Compound	Space group	Case	Method	Remark	Result
Ba2CaO6W	C2/m	-	r2SCAN meta-GGA	-	percent change of axes for 1 percent of volume (a) 0.33; percent change of axes for 1 percent of volume (b) 0.34; percent change of axes for 1 percent of volume (c) 0.31
BaBe2N2	I4/mcm	-	r2SCAN meta-GGA	-	rms displacement at 298 K (Ba, c) 0.084 Å; rms displacement at 298 K (Ba, perpendicular to c) 0.081 Å; rms displacement at 298 K (Be, c) 0.089 Å; rms displacement at 298 K (Be, perpendicular to c) 0.069 Å; rms displacement at 298 K (N, c) 0.121 Å; rms displacement at 298 K (N, perpendicular to c) 0.065 Å
NiSb3	Im-3	-	r2SCAN meta-GGA	-	phonon energy below which half of the resistivity at 77 K lies 11 meV
As2V	C2/m	conduction electrons	r²SCAN+SOC	The undoped crystal's own electrons and holes change the coefficient by 10 μV/K or more up to 10²⁰ per cm³ at 300 K, up to 10²¹ at 600 K and up to 10²¹ at 900 K, and the second set's often at heavier doping and lower temperature too. Those values hang on the overlap, and on giving electrons and holes the same relaxation time. r2SCAN can close a real gap. HSE06 gives these bands no gap	Seebeck coefficient at 300 K (doping 1e+18 per cm³) -22 μV/K; Seebeck coefficient at 300 K (doping 1e+19 per cm³) -23 μV/K; Seebeck coefficient at 300 K (doping 1e+20 per cm³) -28 μV/K; Seebeck coefficient at 300 K (doping 1e+21 per cm³) -34 μV/K